Computed values

Task: estimate the r2SCAN+rVV10 result for Cu2MoSe4 in #121 (absolute temperature 300 K).
Answer: lattice thermal conductivity (a) 6.7 W/(m K), lattice thermal conductivity (b) 6.7 W/(m K) and lattice thermal conductivity (c) 1.4 W/(m K)

Q: What does r2SCAN+U give for NiPt(BO3)2 in R-3 (at 300 K)?
A: The lattice thermal conductivity is 31 W/(m K), the isotopically pure lattice thermal conductivity is 31 W/(m K), the lattice thermal conductivity in 100 nm grains is 14 W/(m K), the lattice thermal diffusivity is 11 mm²/s, the isochoric heat capacity is 2.76 MJ/(m³ K) and the heat capacity weighted anharmonic linewidth percent of frequency is 0.79.